Calculated properties

Ag in Fm-3m, -1.5% biaxial strain in the (001) plane | DFT-PBEsol | longest Ag bond length in the first coordination shell: 2.879 angstrom